Formula  Space group  System  Functional  Remark  Result
tetragonal ordered Ta1.5Nb1.5Ru  I4mm  -  r2SCAN  -  N(E) within ~0.4 eV of EF 0.575 states/eV per atom; max. Γ phonon freq. (computed cell) 239.7 cm^-1; mixing enthalpy with respect to P4/mmm Ta3Ru and P4/mmm Nb3Ru 11.17 meV per atom
monoclinic Nb6C2ON3  Cm  -  r2SCAN+SOC  -  N(E) within ~0.4 eV of EF 0.147 states/eV per atom
monoclinic TaOsRh2  C2/m  -  optPBE-vdW  -  N(E) within ~0.4 eV of EF 0.737 states/eV per atom
orthorhombic Ti3Ta6Mo2W  Immm  -  r2SCAN+SOC  -  N(E) within ~0.4 eV of EF 1.100 states/eV per atom
tetragonal Ba4MgZn3Ge4  I-42m  -  BEEF-vdW  -  N(E) within ~0.4 eV of EF 0.196 states/eV per atom
tetragonal IrRhPt10  I4/mmm  -  r2SCAN  -  N(E) within ~0.4 eV of EF 1.426 states/eV per atom
Ca4Pt2FeNiN2  I4/mmm  -  MS-PBEl  -  N(E) within ~0.4 eV of EF 0.290 states/eV per atom; spin polarization P close to the Fermi level 34.28 %; maximum local spin moment 2.279 μ_B
orthorhombic NiAsSe  Pmn2_1  -  HSE06  -  N(E) within ~0.4 eV of EF 0.400 states/eV per atom; isotropic shear modulus μ (Hill approximation) 48.62 GPa; VRH Young's modulus 127.5 GPa; max. Γ phonon freq. (computed cell) 271.6 cm^-1; isotropic Poisson ratio (VRH) 0.311; longitudinal wave speed cL in a polycrystal 5.043 km s⁻¹
tetragonal Hf2RuZn  P4/mmm  -  PBEsol  -  N(E) within ~0.4 eV of EF 0.479 states/eV per atom
LaPdHgGa2  F222  -  HISS+SOC  -  N(E) within ~0.4 eV of EF 0.450 states/eV per atom
orthorhombic MgTiRuIr  Imm2  -  PBEsol  -  N(E) within ~0.4 eV of EF 0.680 states/eV per atom
tetragonal MoNi5  P4/mmm  -  r2SCAN  -  N(E) within ~0.4 eV of EF 1.096 states/eV per atom; spin polarization P close to the Fermi level -54.61 %; max. Γ phonon freq. (computed cell) 289.5 cm^-1; maximum local spin moment 0.834 μ_B
cubic Y6InBiCO  F-43m  -  AM05  -  N(E) within ~0.4 eV of EF 0.644 states/eV per atom
AlB2-type TiB2  P6/mmm  -  HSEsol  -  N(E) within ~0.4 eV of EF 0.116 states/eV per atom
orthorhombic WAlSe2S2  Cmmm  -  HSE06  -  N(E) within ~0.4 eV of EF 0.444 states/eV per atom; max. Γ phonon freq. (computed cell) 434.0 cm^-1
orthorhombic NbPdGa  Fmm2  -  rev-vdW-DF2  -  N(E) within ~0.4 eV of EF 0.419 states/eV per atom
CaYIr4  F-43m  -  TM  -  N(E) within ~0.4 eV of EF 0.777 states/eV per atom
monoclinic Ta5Mo  P2/m  -  optB88-vdW  -  N(E) within ~0.4 eV of EF 1.128 states/eV per atom
monoclinic Ba2LiMgAu4Zn4  C2/m  -  vdW-DF2  -  N(E) within ~0.4 eV of EF 0.447 states/eV per atom
Cu3Au-type TiIr3  -  -  HSE06  -  N(E) within ~0.4 eV of EF 0.534 states/eV per atom
tetragonal Hf4TaW3Si4  I-42m  -1.5% isotropic strain within the (001) plane  optB88-vdW  doubtful  N(E) within ~0.4 eV of EF 0.444 states/eV per atom
tetragonal Mg6NiPtPd4  I4/mmm  -  PBEsol  -  N(E) within ~0.4 eV of EF 0.301 states/eV per atom; isotropic shear modulus μ (Hill approximation) 47.66 GPa; VRH Young's modulus 124.9 GPa; max. Γ phonon freq. (computed cell) 328.9 cm^-1; mixing enthalpy with respect to P4/mmm Mg3PtPd2 and P4/mmm Mg3NiPd2 -6.893 meV per atom; isotropic Poisson ratio (VRH) 0.310
tetragonal Ta3PdZn2  P4/mmm  -  vdW-DF-C09  -  N(E) within ~0.4 eV of EF 0.861 states/eV per atom
orthorhombic Ti2ZnN  Cmcm  -  HISS  -  N(E) within ~0.4 eV of EF 0.358 states/eV per atom